DFT results

Q: What does r²SCAN+rVV10 give for the Nb-Co-Au-Sn compound Nb₇Co₆Au₈Sn₇ (space group Amm2)?
A: The density ρ is 11.61 g/cm^3, the energy above the convex hull of competing phases is 64 meV atom⁻¹, the E_coh is 4.89 eV per atom and the DOS at EF is 0.29 per eV per atom.